Formula	Space group	Functional	States at the Fermi level [per eV per atom]
Al2 Si2 Sr1	P-3m1, #164	r²SCAN	0.081
Ag13 Al5	Pm, #6	r²SCAN	0.22
CoPt2	P-3m1	r²SCAN	0.84
Ag1 Cu1 Se4 Tl2	I-4, #82	r2SCAN+rVV10	0.015
Ca3Pd2	R-3	r²SCAN	0.37
La4Ni3Al16	P4/mmm	r²SCAN	0.26
Ga2 Ge1 Rh2	P-3m1, #164	r²SCAN	0.45
O8 Rb8 Rh3	C2/m, #12	r2SCAN+rVV10	0.60